At the PET-MAD-S 1.6 (machine-learned potential) level, orthorhombic Ag1 Se3 Sr1 Y1 [No. 63] shows a volume of 26 A^3/atom. According to BEEF-vdW, trigonal Al2 Ge1 Ru2 [No. 164] (at the lattice parameters of Co$_{2}$Al$_{2}$Ge) has a near-Fermi-level density of states (DOS, window half-width ≈ 0.2 eV) of 0.474 states/eV per atom. According to r²SCAN, MnCu5 [Cmmm] has a total magnetic moment per atom of 0.7 μ_B/atom. According to rVV10, monoclinic Cd2 Cl3 I1 [No. 8] has a volume of 29 A^3/atom. According to r2SCAN+D4, rhombohedral Ba1 O2 Zn1 [No. 166] (remark: doubtful: it includes the strain energy of another functional's geometry) has a formation energy from the elements of -2.1 eV per atom. At the AM05 level, ZrZnAg [I4mm] shows a formation energy from the elements of -0.1 eV per atom. At the r²SCAN level, KSnAs [R3m] shows a calculated smallest direct gap of 0.881 eV. According to TPSS, L10 PtCd has a resistivity–mean free path product in the basal plane of 12.36 10⁻¹⁶ Ω m² and a c-axis resistivity scaling figure of merit (ρ$_{0λ}$) of 9.108 10⁻¹⁶ Ω m². At the rVV10 level, Hf3SSeTe4 [P3m1] shows an a of 3.906 angstrom, a c-axis length of 19.71 angstrom, a density of 7.376 g/cc and a mean NN distance of 2.794 angstrom. At the r²SCAN level, rhombohedral In2 P2 Sr1 [No. 166] shows an a of 4.129 angstrom, a c-axis length of 26.86 angstrom, a density of 4.762 g/cc and a mean NN distance of 2.728 angstrom. According to PET-OMAD-S (machine-learned potential), zincblende MgTe ([110] axis strained uniaxially by -1%) has a directionally averaged lattice thermal conductivity κ$_{L}$ at 300 K of 9.535 W/mK and a direction-averaged lattice contribution to the thermal conductivity at 300 K with every element isotopically pure of 9.836 W/mK. According to PBEsol, rhombohedral C2 Sc1 Y3 [No. 166] has a transverse sound velocity v$_{t}$ of the polycrystalline aggregate of 2.554 km/s and a Debye temperature derived from elastic moduli of 307.8 K. According to r²SCAN, trigonal C1 Sn5 [No. 156] (remark: doubtful) has a bulk resistivity at room temperature of 115 micro-ohm cm. According to MACE-MPA-0 (machine-learned potential), tetragonal Br1 Cs2 I1 Li2 O1 [No. 107] has a formation energy from the elements of -1.4 eV per atom. At the PBEsol level, cubic Mg4 Se3 Te1 [No. 221] ((111) biaxial strain, ε = +2%) shows a strain energy per atom of 6.352 meV per atom and an average in-plane stress (σ$_{xx}$ + σ$_{yy}$)/2 (tensile > 0) of 2.317 GPa. According to PBEsol, trigonal Pb2 S3 Sr1 [No. 164] has a Debye temperature derived from elastic moduli of 251.1 K.